First-principles data

Within r²SCAN, Co2Sn3Si in Pn-3m (remark: doubtful: the cell and its end members may not have kept one structure) is found to have an energy of mixing ΔE_mix (reference states: CoSi₂ and CoSn₂, both in space group Fm3̄m) of 149.8 meV/atom.